Computed values

At the r2SCAN+D3(BJ) level, Sb2Se2Te (R-3m) shows a lattice constant a of 4.114 Å and a lattice constant c of 29.49 Å. As measured, it has a = 4.12, c = 29.5 Å (hexagonal, single crystal, approximate, end of single-phase solid solution range).